Simulation summary

Formula  Symmetry  System  Theory  Remark  Result  experiment
zinc-blende InP  -  Ta at the In position, 1-in-16 replacement  DSH  -  theoretical widest gap near the Fermi level 0.751 eV; theoretical gap between filled and empty levels 0.662 eV; net spin moment of the cell 2 μB; largest spin moment on one atom 1.175 μB  undoped InP (F-43m): band gap 1.34 eV (298 K)
Hg8N4ICl3  P-3m1  -  PET-OMat-S (machine-learned potential)  -  elastic Debye temperature 150.8 K  -
Y4RhAl  F-43m  -  PET-OMAD-S (machine-learned potential)  -  bulk modulus 62 GPa  -
MgLaIrSi2  I-4m2  (100) surface, 6.2 Å film  HSE06  doubtful: it includes the strain energy of another functional's geometry  surface energy 1.56 J/m²  -
(101̄0) Cu₂V surface  P6/mmm  14.3 Å thin film  r2SCAN  -  density of states within about 0.2 eV of the Fermi level 0.765 states/eV per atom  -
NbPd₁₄Ti  Cmmm  -  PBEsol  -  highest zone-centre vibration of the computed cell 240.1 cm⁻¹; energy of mixing from TiPd7 and NbPd7 in the I4/mmm structure -2.948 meV/atom  -
S₁₀Ti₂Zr₃  P1̄  Sb at the S position (site 2 of 5), 1-in-20 replacement  HSE06+D3(BJ)  -  theoretical gap between filled and empty levels 0.000 eV  -
Sc4BBrCl4  C2/m  neutral Cl vacancy (4-fold site), 30-atom cell  r2SCAN  -  density of states within about 0.4 eV of the Fermi level 0.430 states/eV per atom  -
CdHgMg₂Se₄  I4̄2m  Au at the Hg position, 1-in-4 replacement  AM05  doubtful: it includes the strain energy of another functional's geometry  substitution energy 1.44 eV  -
La2Ir2Pt2P3  I-4m2  Se substituting for P (5-fold site), 1 in 12  optPBE-vdW  -  density of states within about 0.4 eV of the Fermi level 0.384 states/eV per atom  -
AlCu₂InS₄  I4̄2m  Zn at the Cu position, 1-in-8 replacement  r2SCAN  -  substitution energy 0.46 eV  -
(112̄0) Ge₂LaPt₂Sc surface  P3̄m1  8.7 Å thin film  PBEsol  -  surface energy 1.59 J/m²  -
C₂SiTa  Cm  P at the C position (site 5 of 8), 1-in-24 replacement  HSE06  -  substitution energy 1.05 eV  -
(0 1 0) PbS surface  P2₁/m  6.0 Å thin film  HSE06  -  theoretical smallest direct gap 1.711 eV  bulk PbS (rocksalt, Fm-3m): smallest direct gap 0.41 eV (300 K)
As₂BaPt₂  I4/mmm  neutral Ba vacancy, supercell size: 30 atoms  HSE06  -  density of states within about 0.4 eV of the Fermi level 0.326 states/eV per atom  -
NbPd2  Immm  Bi substituting for Nb, 1 in 9  HSEsol  -  density of states within about 0.4 eV of the Fermi level 0.501 states/eV per atom  -
(0 1 0) PS₄Sr surface  P1̄  12.7 Å thin film  HSE06  -  theoretical smallest direct gap 3.471 eV  -
LaMgNi₂P₂  P3̄m1  Li at the Mg position, 1-in-4 replacement  r2SCAN  -  substitution energy -0.19 eV  -
(1 1 0) Al₅Co₄Fe surface  P4/mmm  4.0 Å thin film  PBEsol  -  work function 4.71 eV  -
AuIrNb₆  Pm3̄  -  SOGGA  -  density of states within about 0.4 eV of the Fermi level 0.894 states/eV per atom  -
Ag₅Au₂Cu  Pmm2  -  PBEsol  -  volume 16.1 Å³ per atom  -
CdNb2O6  Amm2  -  SG4  -  elastic Debye temperature 216.8 K  -
CoIrZn₆  Pmm2  neutral Zn vacancy (site 2 of 4), supercell size: 32 atoms  r2SCAN  -  density of states within about 0.4 eV of the Fermi level 0.408 states/eV per atom  -
OPb₂V₆  P3̄m1  -  PBEsol  -  energy of formation -0.32 eV per atom  -
Al₂C₄Nb₅Ti  P3̄m1  neutral Nb-on-Ti antisite defect, supercell size: 48 atoms  SG4  -  density of states within about 0.4 eV of the Fermi level 0.291 states/eV per atom  -
hexagonal GeSb4Te7  P-3m1  Zr substituting for Sb (site 2 of 2), 1 in 16  r2SCAN+rVV10  -  substitution energy -1.82 eV  -
Al₂HfN₆Ti₇  P3m1  -  PBEsol  -  elastic constant C33 374.7 GPa; elastic constant C44 164.8 GPa; Poisson's ratio (Hill average) 0.202  -
Br₂CuLi₄N  Immm  S at the Br position, 1-in-10 replacement  HSE06  -  theoretical widest gap near the Fermi level 2.302 eV; theoretical gap between filled and empty levels 0.000 eV; net spin moment of the cell 1 μB; largest spin moment on one atom 0.123 μB  -
Ru3PtGa4  R-3m  Ge substituting for Ga (14-fold site), 1 in 16  PBEsol  -  substitution energy 0.09 eV  -
Pd₃Pt₁₂Ru  P4/mmm  Co at the Pt position (site 3 of 5), 1-in-24 replacement  PBEsol  -  density of states within about 0.4 eV of the Fermi level 1.451 states/eV per atom; spin polarisation near the Fermi level -4.88 %; largest spin moment on one atom 2.106 μB  -
(1 0 0) Ag₂SrZn₂ surface  P4/nmm  8.9 Å thin film  r2SCAN  -  mean distance to the nearest neighbour 2.735 Å; distance between the film's outermost nuclei 6.918 Å; shortest distance between two atoms 2.538 Å  -
AgGa₂LiSe₄  I4̄  neutral Se-on-Ag antisite defect, 32-atom cell, chemical potentials of the pure elements  PBEsol  -  defect formation energy 1.75 eV  -